{"compound": "GaN:Ca,Zr (16.7 and 16.7 cat%, respectively), layered hexagonal structure with the layers fixed flat", "system": "pinned to the wurtzite polymorph's (0001) surface mesh, biaxial in-plane strain of -2%, cation disorder from a single Ga32Ca8Zr8N48 SQS", "method": "HSE06 on r²SCAN+rVV10 geometries", "remark": "not checked against measurements", "VBM relative to the wurtzite film's VBM (anion-aligned) [eV]": -0.13, "E_CBM − E_CBM(wurtzite film), aligned at the anions [eV]": -0.04}
{"compound": "dangling bond of Ge3≡Ge• type near the Ge(001)/Al2O3 interface", "system": "0.6 Å into the Ge from interface 2, the lower (001) face of Ge against Al2O3, total charge 0, reaction: among the atoms of Ge• + HCl, a step that breaks O-Al, Al-Cl, O-H and Al-Cl and forms Ge-Cl, Ge-H and Al-O", "method": "r²SCAN+rVV10 + transition-state theory with a kT/h prefactor", "remark": "one path at one site in one model; a more direct path may be much lower; more than one step, with one saddle converged; not checked against measurements", "log10 of the ZPE-corrected forward rate constant in s⁻¹ at 125 °C": -20.7, "log10 of the ZPE-corrected forward rate constant in s⁻¹ at 400 °C": -6.7, "log10 k_−1 (k_−1 in s⁻¹, reverse step, ZPE-corrected) at 125 °C": 3.9, "log10 k_−1 (k_−1 in s⁻¹, reverse step, ZPE-corrected) at 400 °C": 7.8}